compound; case; functional; remark; host-band free-carrier density normalised to the dopant density
heavily germanium-doped 3C-SiC (F-43m) with 1.56% silicon-site substitution (7.6×10²⁰ cm⁻³); periodic array of neutral dopants, at the undoped r2SCAN lattice, no spin-orbit coupling; LAK on r2SCAN geometries; not checked against measurements; 0.00
1.56 at.% N-substituted Si (Fd-3m, impurity density 7.7×10²⁰ cm⁻³); periodic array of neutral dopants, at the undoped r2SCAN lattice, site symmetry 3m, no spin-orbit coupling; HSE06 on r2SCAN geometries; "not checked against measurements; another form is close in energy, and other methods may prefer it; one dopant per cell can't show mixed charge states"; 0.00